HSE12 run on Sc₂TiTe₄ in Cmmm, no. 65, at the lattice parameters of Sc₂HfTe₄ finished: theoretical energy band gap = 0.00 eV
HSE06+D3(BJ) run on ZrS2 in R-3m finished: theoretical energy band gap = 1.24 eV [experiment: ZrS2 (P-3m1): band gap = 1.82 eV]
r²SCAN run on VAl₂F₄ in I4/mmm, no. 139 finished: theoretical energy band gap = 0.00 eV
TASK run on Zr₂TiCu in P4/mmm, no. 123, +3% (100) biaxial strain, out-of-plane dimension fixed finished: theoretical energy band gap = 0.00 eV